Computed values

formula & system & method & remark & result \\
\hline
ZnSe (F-43m) with Br on 3.12% of the Se sites (6.9×10²⁰ cm⁻³) & periodic array of neutral dopants, at the undoped r2SCAN lattice, no spin-orbit coupling & HSE06 on r²SCAN geometries & not checked against measurements & Fermi level above the conduction band edge (undoped host with as many electrons in rigid bands) 1.194 eV; density of states at the Fermi level (undoped host with as many electrons in rigid bands) 1.7e+21 per eV per cm³ \\
heavily rhenium-doped β-Ga$_{2}$O$_{3}$ (C2/m) with dopants occupying 8.33% of the gallium sites (3.2×10²¹ atoms/cm³) & periodic array of neutral dopants, site beside 6 O, at the undoped r2SCAN lattice, no spin-orbit coupling & LAK on r²SCAN geometries & not checked against measurements; the band is ill-defined, so it's taken as rigid; dopant states pin the Fermi level, so the carrier count is an estimate & Fermi level above the conduction band edge 0.551 eV \\
F-doped cubic SrTiO$_{3}$ (Pm-3m) with 4.17% of the O sites substituted (2.1×10²¹ cm⁻³) & periodic array of neutral dopants, at the undoped r2SCAN lattice, no spin-orbit coupling & HSE06 on r²SCAN geometries & not checked against measurements; forms that distort the whole host were lower & Fermi level above the conduction band edge (undoped host with as many electrons in jellium) 0.262 eV \\
SnO2 (P42/mnm) with I on 3.12% of the O sites (1.7×10²¹ cm⁻³) & periodic array of neutral dopants, at the undoped r2SCAN lattice, site symmetry m, no spin-orbit coupling & HSE06 on r²SCAN geometries & not checked against measurements; the host is distorted throughout the cell; another form is close in energy, and other methods may prefer it; the Fermi level is uncertain & Fermi level above the conduction band edge 1.589 eV \\
ZnO:V (P63mc, [V] = 2.6×10²¹ cm⁻³, 6.25% of Zn sites) & periodic array of neutral dopants, at the undoped r2SCAN lattice, no spin-orbit coupling & TASK on r²SCAN geometries & not checked against measurements; dopant states pin the Fermi level, so the carrier count is an estimate & Fermi level above the conduction band edge (undoped host with as many electrons in rigid bands) 1.475 eV; density of states at the Fermi level (undoped host with as many electrons in rigid bands) 2.7e+21 per eV per cm³ \\
wurtzite CdS (P63mc) with Cl on 2.78% of the S sites (5.5×10²⁰ cm⁻³) & periodic array of neutral dopants, at the undoped r2SCAN+rVV10 lattice, no spin-orbit coupling & TASK on r²SCAN geometries & not checked against measurements & Fermi level above the conduction band edge (undoped host with as many electrons in jellium) 0.829 eV \\
Si3Ge (P-4m2) with P on 1.04% of the Si sites (3.8×10²⁰ cm⁻³) & ordered alloy, periodic array of neutral dopants, site beside 4 Si, at the undoped r2SCAN lattice, site symmetry -42m, no spin-orbit coupling & TASK on r²SCAN geometries & not checked against measurements; another form is close in energy, and other methods may prefer it; the sampled k-points may miss some valleys & Fermi level above the conduction band edge (undoped host with as many electrons in jellium) 0.350 eV \\
F-43m phase of AlP with Si-for-Al substitution at 6.25% of the Al positions (doping level 1.5×10²¹ cm⁻³) & periodic array of neutral dopants, at the undoped r2SCAN lattice, no spin-orbit coupling & HSE06 on r²SCAN geometries & not checked against measurements & Fermi level above the conduction band edge (undoped host with as many electrons in jellium) 0.548 eV \\
InSb (F-43m) with S on 6.25% of the Sb sites (9.0×10²⁰ cm⁻³) & periodic array of neutral dopants, at the undoped r2SCAN+rVV10 lattice, no spin-orbit coupling & TASK on r²SCAN geometries & not checked against measurements; the sampled k-points may miss some valleys & Fermi level above the conduction band edge (undoped host with as many electrons in jellium) 1.116 eV \\
InGaZnO$_{4}$ (space group R3m) doped with 1.4×10²¹ cm⁻³ Te on 11.1% of the In sites & crystal with Ga and Zn in separate layers, periodic array of neutral dopants, at the undoped r2SCAN lattice, site symmetry m, no spin-orbit coupling & TASK on r²SCAN geometries & not checked against measurements; another form is close in energy, and other methods may prefer it & Fermi level above the conduction band edge (undoped host with as many electrons in jellium) 1.262 eV \\
GaN:Hf (P63mc, [Hf] = 1.2×10²¹ cm⁻³, 2.78% of Ga sites) & periodic array of neutral dopants, at the undoped r2SCAN lattice, no spin-orbit coupling & r²SCAN & not checked against measurements & Fermi level above the conduction band edge 1.308 eV \\
InGaZnO$_{4}$ (space group R3m) doped with 3.1×10²¹ cm⁻³ B on 25% of the Zn sites & crystal with Ga and Zn in separate layers, periodic array of neutral dopants, at the undoped r2SCAN lattice, site symmetry m, no spin-orbit coupling & r²SCAN & not checked against measurements; the host is distorted throughout the cell; another form is close in energy, and other methods may prefer it & Fermi level above the conduction band edge 1.894 eV \\
InN:Ge (P63mc, [Ge] = 2.0×10²¹ cm⁻³, 6.25% of In sites) & periodic array of neutral dopants, at the undoped r2SCAN lattice, no spin-orbit coupling & TASK on r²SCAN geometries & not checked against measurements & Fermi level above the conduction band edge (undoped host with as many electrons in jellium) 2.095 eV \\
GaN (P63mc) with Hf on 6.25% of the Ga sites (2.7×10²¹ cm⁻³) & periodic array of neutral dopants, at the undoped r2SCAN lattice, no spin-orbit coupling & LAK on r²SCAN geometries & not checked against measurements; the Fermi level is uncertain & Fermi level above the conduction band edge 1.761 eV \\
CdTe (F-43m) with I replacing 1.56% of the Te atoms (2.3×10²⁰ cm⁻³) & periodic array of neutral dopants, at the undoped r2SCAN+rVV10 lattice, no spin-orbit coupling & r²SCAN & not checked against measurements & Fermi level above the conduction band edge (undoped host with as many electrons in rigid bands) 0.777 eV; density of states at the Fermi level (undoped host with as many electrons in rigid bands) 7.1e+20 per eV per cm³ \\
O-site-doped In$_{2}$O$_{3}$ (Ia-3) with [F]/([F] + [O]) = 1.04% (4.8×10²⁰ cm⁻³) & periodic array of neutral dopants, at the undoped r2SCAN lattice, no spin-orbit coupling & LAK on r²SCAN geometries & not checked against measurements & Fermi level above the conduction band edge 0.810 eV \\
MgZnO$_{2}$ (Pmc21) with 6.25% of the Mg sites occupied by Ta (1.3×10²¹ cm⁻³) & ordered alloy, periodic array of neutral dopants, at the undoped r2SCAN lattice, site symmetry 1, no spin-orbit coupling & HSE06 on r²SCAN geometries & not checked against measurements; another form is close in energy, and other methods may prefer it & Fermi level above the conduction band edge (undoped host with as many electrons in jellium) 1.144 eV \\
GaAlAs2 (P-4m2) with Te on 1.56% of the As sites (3.4×10²⁰ cm⁻³) & ordered alloy, periodic array of neutral dopants, at the undoped r2SCAN lattice, no spin-orbit coupling & r²SCAN & not checked against measurements; the sampled k-points may miss some valleys & Fermi level above the conduction band edge (undoped host with as many electrons in jellium) 0.355 eV \\
InAlP$_{2}$ in space group P-4m2 doped to 1.4×10²¹ cm⁻³ with Te on the P sublattice (6.25% of sites) & ordered alloy, periodic array of neutral dopants, at the undoped r2SCAN lattice, no spin-orbit coupling & r²SCAN & not checked against measurements & Fermi level above the conduction band edge (undoped host with as many electrons in rigid bands) 0.377 eV; density of states at the Fermi level (undoped host with as many electrons in rigid bands) 7.2e+21 per eV per cm³ \\
InGaZnO4 (R3m) with Sc on 11.1% of the Zn sites (1.4×10²¹ cm⁻³) & crystal with Ga and Zn in separate layers, periodic array of neutral dopants, at the undoped r2SCAN lattice, no spin-orbit coupling & HSE06 on r²SCAN geometries & not checked against measurements & Fermi level above the conduction band edge 1.342 eV \\
Si$_{3}$Ge (space group P-4m2) in which As replaces 0.521% of the Si atoms (1.9×10²⁰ cm⁻³) & ordered alloy, periodic array of neutral dopants, site beside 2 Si and 2 Ge, at the undoped r2SCAN lattice, site symmetry mm2, no spin-orbit coupling & r²SCAN & not checked against measurements; another form is close in energy, and other methods may prefer it; the sampled k-points may miss some valleys & Fermi level above the conduction band edge (undoped host with as many electrons in jellium) 0.225 eV \\
germanium-doped α-Ga$_{2}$O$_{3}$ (R-3c), 6.25% Ga-site substitution, 2.6×10²¹ cm⁻³ & periodic array of neutral dopants, at the undoped r2SCAN lattice, no spin-orbit coupling & TASK on r²SCAN geometries & not checked against measurements & Fermi level above the conduction band edge 1.637 eV \\
BP (F-43m) with Te replacing 1.56% of the P atoms (6.7×10²⁰ cm⁻³) & periodic array of neutral dopants, at the undoped r2SCAN lattice, no spin-orbit coupling & r²SCAN & not checked against measurements & Fermi level above the conduction band edge 0.192 eV \\
I-doped wurtzite CdSe (P6₃mc) with I on 2.78% of the Se sites (4.9×10²⁰ cm⁻³) & periodic array of neutral dopants, at the undoped r2SCAN+rVV10 lattice, no spin-orbit coupling & LAK on r²SCAN geometries & not checked against measurements & Fermi level above the conduction band edge (undoped host with as many electrons in jellium) 1.017 eV \\
AlAs (F-43m) with Si replacing 1.56% of the Al atoms (3.4×10²⁰ cm⁻³) & periodic array of neutral dopants, at the undoped r2SCAN lattice, no spin-orbit coupling & HSE06 on r²SCAN geometries & not checked against measurements & Fermi level above the conduction band edge 0.210 eV \\
F-43m phase of GaSb with Ge-for-Ga substitution at 6.25% of the Ga positions (doping level 1.1×10²¹ cm⁻³) & periodic array of neutral dopants, at the undoped r2SCAN+rVV10 lattice, no spin-orbit coupling & TASK on r²SCAN geometries & not checked against measurements & Fermi level above the conduction band edge (undoped host with as many electrons in rigid bands) 0.700 eV; density of states at the Fermi level (undoped host with as many electrons in rigid bands) 5.5e+21 per eV per cm³ \\
GaAlAs$_{2}$ (space group P-4m2) in which Si replaces 6.25% of the Al atoms (6.8×10²⁰ cm⁻³) & ordered alloy, periodic array of neutral dopants, at the undoped r2SCAN lattice, no spin-orbit coupling & TASK on r²SCAN geometries & not checked against measurements; the sampled k-points may miss some valleys & Fermi level above the conduction band edge (undoped host with as many electrons in jellium) 0.459 eV \\
anatase TiO$_{2}$:F (I41/amd) with F_O on 3.12% of O sites, 1.8×10²¹ cm⁻³ & periodic array of neutral dopants, at the undoped r2SCAN lattice, no spin-orbit coupling & HSE06 on r²SCAN geometries & not checked against measurements & Fermi level above the conduction band edge 0.531 eV \\
anatase TiO2 (I41/amd) with H on 0.781% of the O sites (4.6×10²⁰ cm⁻³) & periodic array of neutral dopants, at the undoped r2SCAN lattice, no spin-orbit coupling & TASK on r²SCAN geometries & not checked against measurements & Fermi level above the conduction band edge 0.193 eV \\
hydrogen-doped GeO$_{2}$ in the rutile (P42/mnm) structure (H on 2.08% of O sites, 1.5×10²¹ H atoms per cm³) & periodic array of neutral dopants, at the undoped r2SCAN lattice, no spin-orbit coupling & TASK on r²SCAN geometries & not checked against measurements; dopant states pin the Fermi level, so the carrier count is an estimate & Fermi level above the conduction band edge (undoped host with as many electrons in rigid bands) 0.693 eV; density of states at the Fermi level (undoped host with as many electrons in rigid bands) 1.4e+21 per eV per cm³ \\
ZnO (P63mc) with P on 1.39% of the Zn sites (5.9×10²⁰ cm⁻³) & periodic array of neutral dopants, at the undoped r2SCAN lattice, site symmetry 3m, no spin-orbit coupling & TASK on r²SCAN geometries & not checked against measurements & Fermi level above the conduction band edge (undoped host with as many electrons in jellium) 1.419 eV \\
ZnO:Ge (P63mc, [Ge] = 1.2×10²¹ cm⁻³, 2.78% of Zn sites) & periodic array of neutral dopants, at the undoped r2SCAN lattice, site symmetry 3m, no spin-orbit coupling & LAK on r²SCAN geometries & not checked against measurements; another form is close in energy, and other methods may prefer it & Fermi level above the conduction band edge (undoped host with as many electrons in jellium) 1.653 eV \\